Simulation summary

[PBEsol] TaRuNiCu (Pmmm, no. 47), Ta-site Ti (Ti_Ta), 1 in 8: D(E) averaged from about 0.4 eV below to about 0.4 eV above EF = 0.312 states/eV per atom
[HISS+SOC] Ba2HgO2Br2(0 1 0) surface (C2/m, no. 12), 4.2 Å film: electron affinity (EA) = 1.96 eV
[r2SCAN] Y5Rh2Au (Fmmm, no. 69), neutral Rh vacancy (V_Rh), 32-atom cell, from the pure elements: formation energy E_f = 2.55 eV
[optB88-vdW] SrAl (Cmcm): D(E) averaged from about 0.4 eV below to about 0.4 eV above EF = 0.739 states/eV per atom
[r2SCAN] Ca2Pt3ZnSi4 (P-4m2, no. 115), neutral Zn-on-Si antisite defect (Zn_Si) (site 3 of 3), 40-atom cell, from the pure elements: formation energy E_f = 0.58 eV
[r2SCAN+rVV10] Bi2Sb2S3Te3, Bi-site Pb (Pb_Bi) in a sheet, 1 in 4 (remark: doubtful): calculated maximum bandgap in the neighbourhood of the Fermi energy = 0.642 eV
[HISS] BaAgZn2 (R3m): D(E) averaged from about 0.2 eV below to about 0.2 eV above EF = 0.462 states/eV per atom, average Fermi velocity = 6.741 10⁵ m/s
[WC] Rb2Li4SbBi (Pmm2, no. 25), neutral Li-on-Sb antisite defect (Li_Sb), 32-atom cell, from the pure elements (remark: doubtful: it includes the strain energy of another functional's geometry): formation energy E_f = 3.73 eV
[r2SCAN] YSc2Cu (Cmcm, no. 63): D(E) averaged from about 0.2 eV below to about 0.2 eV above EF = 0.942 states/eV per atom
[rSCAN] Ga7Te10 (R32, no. 155), neutral Te vacancy (V_Te) (site 1 of 5), 34-atom cell, Ga-rich (remark: doubtful: it includes the strain energy of another functional's geometry): formation energy E_f = 2.25 eV
[r2SCAN] LaCr2P2 (I4/mmm, no. 139) (remark: doubtful): K0 = 91 GPa
[r2SCAN] L10 CoPt (P4/mmm), Al substituting for Co, 1 in 16: lattice parameter a = 2.690 Å, lattice parameter c = 3.715 Å, mean dopant–neighbour distance over the 12 closest atoms = 2.689 Å, atomic volume change ΔΩ/Ω0 = 0.730 %